First-principles data

Within GGA-PBEsol, a (11-20)-oriented surface of HgCdSeTe (P3m1, No. 156) (film 8.8 angstroms in thickness) is found to have an electron affinity of 4.03 eV.
Within PBE+D3(BJ), a (100)-oriented surface of magnesium lead oxide MgPbO2 (P4/nmm, No. 129) (film 6.0 angstroms in thickness) is found to have an electron affinity of 3.01 eV.
A (010)-oriented surface of strontium tin sulfide SrSnS3 (Pnma, No. 62) (film 3.9 angstroms in thickness) was studied in GGA-PBEsol, where its electron affinity equals 3.97 eV.
Within HSE06@PBE, a (11-20)-oriented surface of Zn2SSe (P3m1, No. 156) (film 7.7 angstroms in thickness) is found to have an electron affinity of 3.08 eV.
Within GGA-PBE, the (100) surface of RbNaLi2O2 (Pmn21) (5.2 Å film) is found to have an electron affinity of 1.34 eV.
Within PBE+D3(BJ), a two-dimensional structure of cadmium tin oxide CdSn5O6 (Pm, No. 6) (2 ML) (remark: doubtful) is found to have an electron affinity of 4.31 eV.
The (110) surface of CdO (F-43m) (7.2 Å film) was studied in PBE+SOC, where its electron affinity equals 4.73 eV.
Within r²SCAN, a (001)-oriented surface of Cs3HF2 (Immm, No. 71) (film 6.4 angstroms in thickness) is found to have an electron affinity of 0.32 eV.